Q: What does r2SCAN give for the (001) surface of CaMg4Ag2 in P42/mnm (9.1 Å film)?
A: The mean NN distance is 2.828 Å, the film thickness t from the outermost nuclear positions is 6.768 Å and the minimum distance between any two atoms is 2.748 Å.

Q: What does r2SCAN give for the (10-11) surface of Pd$_{2}$AuSn$_{4}$ in R-3m (3.7 Å film)?
A: The mean NN distance is 2.664 Å, the film thickness t from the outermost nuclear positions is 1.721 Å and the minimum distance between any two atoms is 2.648 Å.

Q: What does HSE06 give for the (010) surface of MgVO3 in Cmcm (15.2 Å film)?
A: The mean NN distance is 1.811 Å, the film thickness t from the outermost nuclear positions is 14.71 Å and the minimum distance between any two atoms is 1.576 Å.

Task: estimate the HSE06 result for the (100) surface of sodium iron trifluoride (NaFeF$_{3}$) in Pnma (11.3 Å film).
Answer: mean NN distance 2.045 Å, film thickness t from the outermost nuclear positions 10.35 Å and minimum distance between any two atoms 1.899 Å